DFT results

- TaMnFeSn (space group #216): optPBE-vdW compression modulus 204 GPa
- ordered TaW$_{0.5}$Mo$_{0.5}$ (space group #123): PBEsol compression modulus 255 GPa
- Y$_2$AgSn (space group #225): LDA compression modulus 81 GPa
- MgPbCdO$_2$ICl (space group #8): MACE-MPA-0 (machine-learned potential) compression modulus 21 GPa
- Ti$_2$VCN$_2$ (space group #44): PBEsol compression modulus 301 GPa
- Pd$_4$AgAu$_3$ (space group #166): SevenNet-l3i5 (machine-learned potential) compression modulus 148 GPa
- LaNi2Ga5 (space group Immm): SevenNet-l3i5 (machine-learned potential) compression modulus 89 GPa
- MgLiCuSnSe$_4$ (space group #82): PBEsol compression modulus 45 GPa